Computed values

formula & symmetry & system & method & remark & result \\
\hline
cubic MgAg$_{2}$Zn(110) & Fm$\bar{3}$m, cubic & slab thickness = 11.3 Å & r2SCAN+SOC & - & density of states within about 0.2 eV of the Fermi energy 0.363 states/eV per atom \\
tetragonal Ti$_{3}$Mo$_{2}$Zn(101) & P4/mmm, tetragonal & slab thickness = 6.0 Å & AM05 & doubtful: the average over energy may be far from the value at the Fermi level itself, and can even change the other way & density of states within about 0.2 eV of the Fermi energy 1.150 states/eV per atom \\
orthorhombic VRh$_{2}$Pt(100) & Ama2, orthorhombic & slab thickness = 8.6 Å & hybrid DFT (HSE06) & - & density of states within about 0.2 eV of the Fermi energy 0.614 states/eV per atom \\
tetragonal LaPdSb$_{2}$(100) & P4/nmm, tetragonal & slab thickness = 6.7 Å & hybrid DFT (HSE06) & - & density of states within about 0.2 eV of the Fermi energy 0.578 states/eV per atom \\
monoclinic HfSnSSe$_{3}$ & Pm, monoclinic & ultrathin sheet, 2L & MS-B86bl & - & density of states within about 0.2 eV of the Fermi energy 0.134 states/eV per atom \\
Hf2Mo2C3 & C2/m & (001) surface, 15.6 Å film & r2SCAN+rVV10 & - & density of states within about 0.2 eV of the Fermi energy 0.449 states/eV per atom \\
rhombohedral Sc$_{2}$SeS(11$\bar{2}$0) & R3m, rhombohedral & slab thickness = 7.3 Å & DFT (PBEsol) & - & density of states within about 0.2 eV of the Fermi energy 0.655 states/eV per atom \\
orthorhombic Mn$_{3}$Al$_{2}$B$_{2}$(100) & Cmmm, orthorhombic & slab thickness = 7.1 Å & WC & - & density of states within about 0.2 eV of the Fermi energy 0.604 states/eV per atom; spin polarization near E$_{F}$ -2.62 %; maximum site-projected spin moment 3.812 μB \\
orthorhombic Y$_{6}$Rh$_{5}$Pd(010) & Cmmm, orthorhombic & slab thickness = 21.5 Å & vdW-DF3-opt2 & - & density of states within about 0.2 eV of the Fermi energy 0.557 states/eV per atom \\
FeSi2 & Fm-3m & (110) surface, 7.6 Å film & r2SCAN+rVV10 & - & density of states within about 0.2 eV of the Fermi energy 0.667 states/eV per atom \\
hexagonal Sc$_{2}$InN(10$\bar{1}$0) & P6$_{3}$/mmc, hexagonal & slab thickness = 14.0 Å & DFT (PBEsol) & - & density of states within about 0.2 eV of the Fermi energy 0.689 states/eV per atom \\
U2Ni2In & P4/mbm & - & BEEF-vdW & - & density of states within about 0.2 eV of the Fermi energy 2.195 states/eV per atom; spin polarization near E$_{F}$ 58.71 %; maximum site-projected spin moment 1.664 μB \\
rhombohedral Ta$_{3}$Mo$_{4}$(0001) & R$\bar{3}$m, rhombohedral & slab thickness = 6.5 Å & DFT (r2SCAN) & - & density of states within about 0.2 eV of the Fermi energy 1.299 states/eV per atom \\
tetragonal Ni$_{6}$SnTe$_{2}$ & I4mm, tetragonal & - & HSE12s & - & density of states within about 0.2 eV of the Fermi energy 0.395 states/eV per atom \\
orthorhombic Ag$_{2}$Te$_{3}$(010) & Immm, orthorhombic & slab thickness = 8.7 Å & PBEsol+D3(BJ) & - & density of states within about 0.2 eV of the Fermi energy 0.337 states/eV per atom \\
orthorhombic PdAg$_{3}$(100) & Pmmn, orthorhombic & slab thickness = 11.6 Å & DFT (r2SCAN) & - & density of states within about 0.2 eV of the Fermi energy 0.257 states/eV per atom \\
monoclinic Pd$_{3}$Se$_{4}$ & C2/m, monoclinic & - & rMS-RPBEl & - & density of states within about 0.2 eV of the Fermi energy 0.442 states/eV per atom \\
La2AlSi & - & (110) film, about 10 Å thick (on the ordered crystal's own axes) & DFT (r2SCAN) & - & density of states within about 0.2 eV of the Fermi energy 0.618 states/eV per atom \\
monoclinic Au$_{6}$Ag$_{2}$Zn$_{3}$(100) & C2/m, monoclinic & slab thickness = 9.2 Å & r2SCAN+D4+SOC & doubtful & density of states within about 0.2 eV of the Fermi energy 0.323 states/eV per atom \\
rhombohedral MnFe$_{2}$Ni$_{2}$(0001) & R$\bar{3}$m, rhombohedral & slab thickness = 4.0 Å & r2SCAN+rVV10 & - & density of states within about 0.2 eV of the Fermi energy 0.858 states/eV per atom; spin polarization near E$_{F}$ -65.85 %; maximum site-projected spin moment 3.744 μB \\
LiRuO3 & R-3c & (11-20) surface, 5.1 Å film & DFT (r2SCAN) & - & density of states within about 0.2 eV of the Fermi energy 0.582 states/eV per atom \\
tetragonal BaPd$_{2}$InGe & P4/nmm, tetragonal & - & HSEsol & - & density of states within about 0.2 eV of the Fermi energy 0.520 states/eV per atom \\
rhombohedral Mg$_{2}$LaZn$_{2}$Sn$_{2}$ & R$\bar{3}$m, rhombohedral & - & hybrid DFT (HSE06) & - & density of states within about 0.2 eV of the Fermi energy 0.227 states/eV per atom \\
tetragonal HoAu$_{2}$ & I4/mmm, tetragonal & - & PBEsol+U & doubtful & density of states within about 0.2 eV of the Fermi energy 0.382 states/eV per atom; ⟨v$_{F}$⟩ 6.394 10⁵ m/s; spin polarization near E$_{F}$ -7.21 % \\
rhombohedral CaLa$_{2}$Ir & R$\bar{3}$m, rhombohedral & - & BEEF-vdW & - & density of states within about 0.2 eV of the Fermi energy 1.078 states/eV per atom; ⟨v$_{F}$⟩ 2.848 10⁵ m/s \\
Y2Al3Si2 & C2/m & - & OFR2 & - & density of states within about 0.2 eV of the Fermi energy 0.293 states/eV per atom \\
tetragonal MgAgCu$_{2}$(100) & I4/mmm, tetragonal & slab thickness = 5.8 Å & SCAN+rVV10 & - & density of states within about 0.2 eV of the Fermi energy 0.335 states/eV per atom \\
tetragonal MoRu$_{3}$Al$_{2}$(110) & P4/mmm, tetragonal & slab thickness = 6.3 Å & DFT (r2SCAN) & - & density of states within about 0.2 eV of the Fermi energy 0.877 states/eV per atom \\
tetragonal Rh$_{3}$CuGa$_{4}$(100) & I4/mmm, tetragonal & slab thickness = 10.1 Å & DFT (PBEsol) & - & density of states within about 0.2 eV of the Fermi energy 0.496 states/eV per atom \\
hexagonal Ag$_{5}$Se(10$\bar{1}$0) & P$\bar{6}$2m, hexagonal & slab thickness = 13.1 Å & DFT (PBEsol) & doubtful & density of states within about 0.2 eV of the Fermi energy 0.315 states/eV per atom \\
orthorhombic NbNi$_{3}$(001) & Pmmn, orthorhombic & slab thickness = 4.5 Å & DFT (r2SCAN) & - & density of states within about 0.2 eV of the Fermi energy 0.902 states/eV per atom \\
tetragonal Mg$_{6}$RhAg(100) & I4/mmm, tetragonal & slab thickness = 11.4 Å & optB86b-vdW & - & density of states within about 0.2 eV of the Fermi energy 0.436 states/eV per atom \\